Computed values

Ba2InBiO6 (space group R-3); DFT (PBEsol); me*: 0.55 m₀